First-principles data

GGA-PBEsol gives TiSiC2 (P3m1, #156) (under biaxial strain of -1.5% in the (11-20) plane, other dimensions fixed) (remark: doubtful: the k-points may have missed a band edge, or a crossing of bands) an electron effective mass m* of 0.80 m_0.
GGA-PBE predicts that tetragonal BaTiO3 (P4mm) (+1.2% biaxial strain in the (110) plane) (remark: doubtful) has an electron effective mass m* of 0.68 m_0. Measurements on unstrained BaTiO3 (P4mm) find an electron mass of 6.5 m_e.
AM05 gives ordered W0.5Mo0.5O3 (P4cc, #103) (uniaxial strain ε = -0.75% along [001]) an electron effective mass m* of 0.22 m_0.
r2SCAN+rVV10+SOC predicts that PbSb2O6 (P-31m, #162) (+2.4% (10-10) biaxial strain) has an electron effective mass m* of 0.40 m_0.